Crystal  Symmetry  System  Method  Density of electronic states g(E) within roughly 0.4 eV on either side of the Fermi level [states/eV per atom]
rutile NbO2  P42/mnm  -  r²SCAN  0.433
MoWIrCo  P4/mmm  2 + 2 superlattice  r²SCAN  0.577